We ran AM05 on tetragonal Co₂TaB₂ [I4/mmm] (-2.25% biaxial strain in the (110) plane) and found that its calculated band gap is 0.00 eV.

When tetragonal PbSrBr₂Cl₂ [P4̄m2] is calculated with PET-OMAD-S (machine-learned potential), the highest zone-center phonon frequency of the computed cell is 159.9 1/cm.

When Nb7Au [P4/mmm] is calculated with HSE06 hybrid DFT, the frequency of the lowest Γ-point optical mode (negative values denote imaginary frequencies) is 100.0 1/cm.

When rhombohedral VGa₃O₇ [R3m] (-1% biaxial strain in the (11-20) plane) is calculated with HSE06+BSE, the binding energy of the first direct exciton is 1.619 eV, the energy of the lowest optically active exciton is 3.774 eV and the BSE refractive index at 589 nm is 2.049.

We ran r²SCAN+D3(BJ) on rhombohedral Cu₃Pt₂ [R3̄m] (-1.2% biaxial strain in the (0001) plane) and found that its average DOS within approximately ±0.2 eV of the Fermi level is 0.335 states/eV per atom, its energy relative to the unstrained structure is 4.777 meV per atom and its mean in-plane stress σ∥ (positive = tensile) is -5.135 GPa.

We ran HISS+SOC on Fr2CuAgTiTe4 [C222] and found that its volume is 35.8 A^3/atom.

We ran PET-OMat-S (machine-learned potential) on rhombohedral ordered Cd₀.₈Mg₀.₂S₀.₈Se₀.₂ [R3m] and found that its bulk elastic modulus is 51 GPa.

When monoclinic Cr₅Ti [C2/m] (-0.8% biaxial strain in the (010) plane) is calculated with DFT (PBEsol), the average DOS within approximately ±0.2 eV of the Fermi level is 0.639 states/eV per atom, the energy relative to the unstrained structure is 1.629 meV per atom and the mean in-plane stress σ∥ (positive = tensile) is -2.874 GPa.